Calculated properties

We ran HSE06@PBE on monoclinic GeO12Si4Sn (C2) ((001) in-plane biaxial strain of +2%, no out-of-plane cell relaxation) and found that its calculated energy band gap is 5.48 eV.

When monoclinic Ga2In2P3Sb (Cm) is calculated with PET-OMat-S (machine-learned potential) (remark: without LO-TO splitting), the ω_max(Γ) is 331 cm^-1.

When Mg2CdAsCl3 (P4/mmm) is calculated with GGA-PBE, the arithmetic mean of the Voigt and Reuss shear moduli is 27.79 GPa, the aggregate Young's modulus Y (VRH) is 70.10 GPa, the elastic modulus C11 is 86.39 GPa, the elastic modulus C12 is 22.75 GPa, the elastic modulus C13 is 30.39 GPa and the elastic modulus C33 is 104.2 GPa.

When tetragonal CaO6Sn2Sr (P4/mmm) is calculated with rigid-ion Morse (force field), the atomic volume is 13.2 Å3/atom.

When monoclinic Al2LiNaO4 (C2/m) ([001]–[010] shear strain: +2.4%) is calculated with GGA-PBEsol, the calculated minimum vertical band gap is 5.539 eV.

When trigonal MoS7SeW3 (P3m1) is calculated with r2SCAN+D3(BJ), the heat of formation is -0.96 eV/atom.

When BiInGa2O6 (R3) (+2.4% shear strain between [1-100] and [0001]) is calculated with GGA-PBEsol, the electron band mass is 0.56 m0.

When hexagonal CoNi2Pd (P-6m2) is calculated with PET-OMat-S (machine-learned potential), the lowest Γ-point phonon frequency excluding acoustic modes (imaginary reported as negative) is 75.17 cm^-1.